Calculated properties

Ag(001)/Ca-terminated CaZrO3(010) (orthorhombic perovskite structure) interface by r2SCAN+rVV10 (remark: this method failed a lab check: a work of adhesion's change between two substrates) => ideal work of separation 0.77 J m-2, metal–substrate work of adhesion W_a (not exceeding 2σ_metal) 0.77 J m-2, Young–Dupré contact angle 114 °